Within B2GP-PLYP-D3(BJ)//ωB97X-D3(BJ), the reaction CF3CF=CHF(g) + e⁻ → CF3CCHF(g) + F⁺(g) + 2e⁻ (parent molecule: (Z)-1,2,3,3,3-pentafluoropropene) (remark: this method's mean absolute error is over its lab check's limit) is found to have a thermodynamic threshold energy at 0 K of 22.52 eV.
the gas-phase dissociative electron attachment e⁻ + TiCpMe → TiCp + CH3⁻ was studied in B2GP-PLYP-D3(BJ)//ωB97X-D3(BJ) (remark: not checked against measurements; a ground state's spin is unsure), where its thermodynamic threshold energy at 0 K equals 3.00 eV.
the dipolar dissociation (DD) channel e⁻ + SnH2F2 → F⁻ + [SnH2F]⁺ + e⁻ (gas phase) was studied in CCSD(T)//ωB97X-D3(BJ) (remark: not checked against measurements), where its thermodynamic threshold energy at 0 K equals 9.83 eV.
Within B2GP-PLYP-D3(BJ)//ωB97X-D3(BJ), the gas-phase dissociative electron attachment e⁻ + GeCl2(PMe3) → GeCl(PMe3)⁻ + Cl (remark: not checked against measurements) is found to have a thermodynamic threshold energy at 0 K of 3.46 eV.
the gas-phase DEA channel CH2FCH2F + e⁻ → CH2FCH2⁻ (as loosely bound fragments) + F (parent molecule: 1,2-difluoroethane) was studied in r2SCAN-D4//ωB97X-D3(BJ) (remark: not checked against measurements), where its thermodynamic threshold energy at 0 K equals 3.04 eV.
the gas-phase dissociative ionization e⁻ + HfCp2H → HfCp2⁺ + H + 2 e⁻ was studied in PBE0-D3(BJ)//ωB97X-D3(BJ) (remark: not checked against measurements), where its thermodynamic threshold energy at 0 K equals 8.53 eV.
the gas-phase ion-pair formation e⁻ + SiH2(SMe2) → SiH(SMe2)⁺ + H⁻ + e⁻ was studied in CCSD(T)//ωB97X-D3(BJ) (remark: not checked against measurements), where its thermodynamic threshold energy at 0 K equals 8.81 eV.
Within B2GP-PLYP-D3(BJ)//ωB97X-D3(BJ), the gas-phase dissociative ionization e⁻ + SbCl2(OMe) → SbCl(OMe)⁺ + Cl + 2 e⁻ (remark: not checked against measurements) is found to have a thermodynamic threshold energy at 0 K of 11.05 eV.
Within B2GP-PLYP-D3(BJ)//ωB97X-D3(BJ), the gas-phase dissociative ionization e⁻ + AlMe(nBu) → AlMe⁺ + nBu + 2 e⁻ (remark: not checked against measurements) is found to have a thermodynamic threshold energy at 0 K of 9.34 eV.
the dissociative attachment process e + POF → F + PO⁻ in the gas phase was studied in CCSD(T)//ωB97X-D3(BJ) (remark: not checked against measurements), where its thermodynamic threshold energy at 0 K equals 4.52 eV.
the gas-phase dissociative ionization e⁻ + Si(OH)(OtBu) → Si(OtBu) + OH⁺ + 2 e⁻ was studied in r2SCAN-D4//ωB97X-D3(BJ) (remark: not checked against measurements), where its thermodynamic threshold energy at 0 K equals 18.13 eV.
Within ωB97M-V//ωB97X-D3(BJ), the gas-phase dissociative ionization e⁻ + PCl2(OiPr) → PCl(OiPr) + Cl⁺ + 2 e⁻ (remark: not checked against measurements) is found to have a thermodynamic threshold energy at 0 K of 16.63 eV.
Within ωB97M-V//ωB97X-D3(BJ), the gas-phase dissociative ionization e⁻ + Ni(NH3) → Ni + NH3⁺ + 2 e⁻ (remark: not checked against measurements; a ground state's spin is unsure; spin-contaminated) is found to have a thermodynamic threshold energy at 0 K of 10.83 eV.
Within CCSD(T)//ωB97X-D3(BJ), F⁻ production by DEA to gas-phase GeF2(NH2) with GeF(NH2) as the neutral fragment (remark: not checked against measurements) is found to have a thermodynamic threshold energy at 0 K of -0.23 eV.
Cl⁻ production by DEA to gas-phase SiHFCl2 with SiHFCl as the neutral fragment was studied in CCSD(T)//ωB97X-D3(BJ) (remark: not checked against measurements), where its thermodynamic threshold energy at 0 K equals 1.36 eV.
Within r2SCAN-D4//ωB97X-D3(BJ), the gas-phase dissociative ionization e⁻ + Rh(Me-amd) → Rh + Me-amd⁺ (rearranged) + 2 e⁻ (Me-amd: N,N'-dimethylacetamidinato) (remark: not checked against measurements; a ground state's spin is unsure; an atom's spin-orbit lowering may be too small) is found to have a thermodynamic threshold energy at 0 K of 11.07 eV.